NbO2I (Pnma), holes / HSE06 with spin–orbit coupling / thermoelectric power at 600 K and a carrier density of 1e+18 cm⁻³: 683 uV/K / thermoelectric power at 600 K and a carrier density of 1e+19 cm⁻³: 485 uV/K / thermoelectric power at 600 K and a carrier density of 1e+20 cm⁻³: 290 uV/K / thermoelectric power at 600 K and a carrier density of 1e+21 cm⁻³: 114 uV/K
rhombohedral CdSnO3, valence-band holes / r2SCAN with spin–orbit coupling / thermoelectric power at 600 K and a carrier density of 1e+18 cm⁻³: 880 uV/K / thermoelectric power at 600 K and a carrier density of 1e+19 cm⁻³: 682 uV/K / thermoelectric power at 600 K and a carrier density of 1e+20 cm⁻³: 483 uV/K / thermoelectric power at 600 K and a carrier density of 1e+21 cm⁻³: 286 uV/K
Cs3Mg2Cl7 (I4/mmm, no. 139), valence-band holes / r2SCAN with spin–orbit coupling (remark: The holes are so heavy that they may hop rather than move in bands, which the calculation assumes) / thermoelectric power at 600 K and a carrier density of 1e+18 cm⁻³: 823 uV/K / thermoelectric power at 600 K and a carrier density of 1e+19 cm⁻³: 625 uV/K / thermoelectric power at 600 K and a carrier density of 1e+20 cm⁻³: 426 uV/K / thermoelectric power at 600 K and a carrier density of 1e+21 cm⁻³: 225 uV/K
CuPtRhS4 (Imma), holes / r2SCAN with spin–orbit coupling (remark: The undoped crystal's own electrons and holes change the coefficient by 10 μV/K or more up to 10¹⁹ per cm³ at 600 K and up to 10²⁰ at 900 K, and the second set's often at heavier doping and lower temperature too. Those values, of which some even have their sign reversed, hang on the gap, and on giving electrons and holes the same relaxation time. r2SCAN usually makes a gap too narrow. HSE06 gives these bands a gap of 1.32 eV) / thermoelectric power at 600 K and a carrier density of 1e+18 cm⁻³: -90 uV/K / thermoelectric power at 600 K and a carrier density of 1e+19 cm⁻³: 584 uV/K / thermoelectric power at 600 K and a carrier density of 1e+20 cm⁻³: 422 uV/K / thermoelectric power at 600 K and a carrier density of 1e+21 cm⁻³: 224 uV/K